## GeTaS4 (space group Amm2)
r2SCAN+rVV10 results
average volume per atom: 22.1 A^3/atom

## YAuF6 (space group I4/m)
r2SCAN results
formation enthalpy: -2.80 eV atom⁻¹

## ZnMoN2 (space group R3m)
r2SCAN results
formation enthalpy: -0.43 eV atom⁻¹

## Mn6CoIr (space group I4/mmm)
r2SCAN results
theoretical band-gap energy: 0.00 eV